Simulation summary

crystal  symmetry  method  result
Mg2CoZn2Cd  No. 12  DFT-r2SCAN  lowest zone-centre optic mode frequency (negative when imaginary) 57.60 cm^-1
Ag2CaSnS4  No. 121  DFT-PBEsol  bulk modulus B 53 GPa